Crystal & Symmetry & Case & Theory & Remark & Result \\
\hline
SrAuSi$_{3}$ & #107 & neutral missing Sr atom, Sr-rich regime & DFT-r2SCAN & - & energy of formation 3.19 eV \\
Ca$_{3}$Zr$_{2}$O$_{7}$ & #63 & (5 1 1) slab, terminated by 5 O over 2 O, from the bulk band edges & DFT-HSE06 & - & conduction band minimum below the vacuum level 1.70 eV \\
ordered SrSe$_{0.2}$S$_{0.8}$ & #12 & substitutional La impurity at the Sr site, 2a (0, 0, 0) & r²SCAN+rVV10 with HSE06 band edges & further charges may be stable & charge-state transition level (+1/0) referenced to the VBM 3.24 eV; charge-state transition level (+1/0) under the CBM 0.05 eV \\
ordered Ga$_{0.5}$Al$_{0.5}$Sb & #122 & substitutional Pm impurity at the Ga site, in the growth environment that most promotes this defect & r²SCAN+rVV10 with HSE06 band edges & - & defect formation energy of the +2 charge state for E$_{F}$ at the valence band edge 3.12 eV; defect formation energy of the 0 charge state for E$_{F}$ at the valence band edge 2.44 eV; defect formation energy of the -1 charge state for E$_{F}$ at the valence band edge 3.90 eV; defect formation energy of the -3 charge state for E$_{F}$ at the valence band edge 7.61 eV \\
BaSnSi3O9 & P-6c2 & O vacancy, site 6k at 0.42 0.28 0.25 & r²SCAN with HSE06 band edges & further charges may be stable & charge-state transition level (+2/0) referenced to the VBM 2.57 eV; charge-state transition level (+2/0) under the CBM 3.23 eV \\
AlN & P42/mnm & Mg on Al's site, in the growth that favours it most & r²SCAN with HSE06 band edges & further charges may be stable & defect formation energy of the 0 charge state for E$_{F}$ at the valence band edge 2.16 eV; defect formation energy of the -1 charge state for E$_{F}$ at the valence band edge 3.29 eV \\
enargite-type copper thiophosphate & - & Cu self-interstitial & DD-RSH-CAM & - & charge-state transition level (+1/−1) referenced to the VBM 2.02 eV; charge-state transition level (+1/−1) under the CBM 0.56 eV \\
Bi$_{4}$O$_{7}$ & #2 & - & DFT-r2SCAN & - & heat of formation -1.20 eV/atom \\
ZrRhSi & #62 & (0 0 1) slab, terminated by Zr over Si & DFT-r2SCAN & - & specific surface energy 2.49 J/m2 \\
K$_{4}$Na$_{2}$Si$_{6}$O$_{15}$ & #15 & missing O atom, 8f site at (0.14, 0.11, 0.62) & r²SCAN with HSE06 band edges & further charges may be stable & charge-state transition level (+2/0) referenced to the VBM 3.05 eV; charge-state transition level (+2/0) under the CBM 2.94 eV \\
Ba$_{3}$Sb$_{2}$O & #55 & missing Sb atom, Wyckoff position 4h (0.11, 0.98, 0.5), at the chemical potential limit most favourable to the defect & r²SCAN+rVV10 with HSE06 band edges & further charges may be stable & ΔH$_{f}$ (E$_{F}$ = E$_{VBM}$ + E$_{g}$/2) 0.97 eV \\
DyMoO4Cl & C2/m & F on O's site, site 8j at 0.2 0.31 0.15 & r²SCAN with HSE06 band edges & 4f levels left out & charge-state transition level (+1/0) referenced to the VBM 2.67 eV; charge-state transition level (+1/0) under the CBM 1.13 eV \\